Calculated properties

## (110) Ta3Cr surface (P4/mmm, #123), 4.5 Å film
HSE06 results
computed band gap: 0.00 eV

## TiW6 (R-3m, #166), Sc substituting for Ti, 1 in 4
optPBE-vdW results
density of states within about 0.4 eV of the Fermi level: 0.510 states/eV per atom

## CuAlTe2 (I-42d, #122), Ni substituting for Al, 10% Ni
r2SCAN+rVV10 results
remark: doubtful: the moment doesn't fit the electron count, so bands are partly filled on this k-mesh
net spin moment of the cell: 2.768 μB
largest spin moment on one atom: 1.174 μB

## BaCaCdSb2 (Cmc21), (100) surface, 9.4 Å film
HSE06 results
surface energy: 0.68 J/m2

## MgS2O7 (P-1, #2), Ca substituting for Mg (site 1 of 2), 1 in 4
HSE06 results
computed widest gap near the Fermi level: 7.832 eV
computed gap between filled and empty levels: 7.832 eV

## Hf5Pd3 (P4/mmm, #123)
PBEsol results
bulk modulus: 147 GPa

## (100) Mg4MnSTe4 surface (I-4, #82), 9.8 Å film
HISS results
largest spin moment on one atom: 4.558 μB

## Nb3Al5 (P4/mmm), Pb substituting for Al (next to 6 Al and 6 Nb), 1 in 20
PET-OMat-S (machine-learned potential) results
substitution energy: 2.07 eV

## Sc8P3Te3S (R-3m), neutral P interstitial, 30-atom cell
r2SCAN+rVV10 results
density of states within about 0.4 eV of the Fermi level: 0.445 states/eV per atom

## C40 CrSi2, Er substituting for Cr, 1 in 9
PBEsol results
remark: doubtful
net spin moment of the cell: 2.192 μB
largest spin moment on one atom: 2.620 μB

## Ni4CuAl3 (P4/mmm, #123)
PBEsol results
density of states within about 0.4 eV of the Fermi level: 0.482 states/eV per atom

## (110) ScPtPdIn surface (F-43m, #216), 9.2 Å film
HISS+SOC results
work function: 4.17 eV

## Mg3Zr2 (R-3m, #166)
HSE12s results
density of states within about 0.2 eV of the Fermi level: 0.475 states/eV per atom

## (110) K4AgCl5 surface (I4, #79), 13.5 Å film
HLE17 results
electron affinity: 1.60 eV

## (001) Au2Cu surface (I4/mmm, #139), 21.9 Å film
PBEsol results
work function: 5.07 eV

## Cs2KCrBr6 (Fm-3m, #225)
DD-RSH-CAM results
computed widest gap near the Fermi level: 4.911 eV
computed gap between filled and empty levels: 4.911 eV
largest spin moment on one atom: 3.029 μB

## Hf4SbAs2P (P-6m2, #187), Bi substituting for Sb, 1 in 4
PET-OMat-S (machine-learned potential) results
substitution energy: 0.86 eV

## (110) Sc4ZrRu5 surface (P4/mmm, #123), 9.0 Å film
r2SCAN results
work function: 4.05 eV

## Cu2InAlTe4 (I-4, #82), Ge substituting for In, 1 in 5
TM results
remark: doubtful
computed widest gap near the Fermi level: 0.568 eV

## (010) ordered PtGe0.5Si0.5 surface (Pmc21, #26), 12.0 Å film
PBEsol results
surface energy: 1.99 J/m2

## K3InCl6 (R-3, #148), neutral Cu interstitial, 30-atom cell
TASK results
net spin moment of the cell: 1 μB
largest spin moment on one atom: 0.327 μB

## InGa6As7 (Cm, #8), Te substituting for As (site 5 of 7), 1 in 21
SevenNet-l3i5 (machine-learned potential) results
substitution energy: 0.14 eV

## CaPtPdGe2 (I-4m2)
PBEsol results
lattice constant a: 4.284 Å
lattice constant c: 10.08 Å
density: 8.738 g/cm³
mean distance to the nearest neighbour: 2.647 Å
mean distance from Pd to its 4 nearest neighbours: 2.489 Å

## K2AuI3Br2 (P-1)
vdW-DF-cx results
remark: doubtful
hole mass (harmonic mean over directions): 0.128 m_e

## okayamalite (Ca2B2SiO7)
HSE06 results
computed widest gap near the Fermi level: 7.678 eV
computed gap between filled and empty levels: 7.678 eV

## Mg2Cd3Se2Te3 (Cm, #8)
BEEF-vdW results
remark: doubtful: it includes the strain energy of another functional's geometry
formation energy: -0.73 eV/atom

## Hf10In3Sb3 (P-62m, #189), neutral O interstitial, 32-atom cell, from the pure elements
HSE06 results
remark: doubtful: it includes the strain energy of another functional's geometry
formation energy: -4.77 eV

## Mg2Rh3In (P4/mmm, #123)
r2SCAN results
density of states within about 0.2 eV of the Fermi level: 0.398 states/eV per atom

## (010) CoPt3Ni3 surface (Imm2, #44), 3.6 Å film
SevenNet-0 (machine-learned potential) results
surface energy: 1.82 J/m2

## RbKS (Pnma, #62)
HSE06 results
formation energy: -1.12 eV/atom

## Ta4V4Pd (Cm, #8)
PBEsol results
density of states within about 0.4 eV of the Fermi level: 1.015 states/eV per atom
energy of mixing from Ta8Pd and V8Pd in the I4/mmm structure: 31.93 meV/atom

## 2H-MoS2
r2SCAN+D3(BJ) results
computed widest gap near the Fermi level: 0.997 eV
computed gap between filled and empty levels: 0.997 eV